Calculations on orthorhombic SiS2 with DFT (r2SCAN) yield a net moment of 0.00 μB per atom.
In experiments on BaI2 (Pnma), the formation enthalpy is -602 kJ/mol (298 K). Calculations on orthorhombic BaI2 [#62] with hybrid DFT (HSE06) yield an energy of formation of -2.02 eV per atom.
With hybrid DFT (HSE06), we obtain for Ra2MgH2S2 [#115] a net moment of 0.00 μB per atom.
With hybrid DFT (HSE06), we obtain for SnO(SO4) [#15] a volume of 12.7 Å³ per atom.
With hybrid DFT (HSE06), we obtain for half-Heusler FeTiTe a calculated least direct gap of 2.64 eV.
With HSEsol, we obtain for Ca2BiVO6 [Cmc21] a volume of 14.3 Å³ per atom.
Calculations on the (100) surface of RbBa2VO5 [I4/mcm] with DFT (r2SCAN) yield a surface energy of 0.56 J/m².
Calculations on Au2HfAl [Fm-3m] with DFT (r2SCAN) yield a bulk modulus of 158 GPa.